Calculated properties

[RPBE//r2SCAN+rVV10] fluorinated anatase TiO2(101), with 10.3 F per nm², reaction Ti* + 4 F* + 3 Hacac(g) → Ti vacancy + TiF(acac)3(g) + 3 HF(g) at a top Ti atom (originally bonded to 4 O and 2 F), 1.16 nm² cell (remark: r2SCAN+rVV10 missed its lab check on which materials etch): overall reaction energy, normalized per atom removed = 3.18 eV
[LAK on r2SCAN geometries] amorphous Ga2O3, Ga atom (bonded to 5 O at 1.90 to 1.97 Å) (the higher in coupling of 2 such), defect-free, quenched sample 2 (remark: such values missed their lab check; a learned potential made the glass): ⁷¹Ga QCC (C_Q) = 17.3 MHz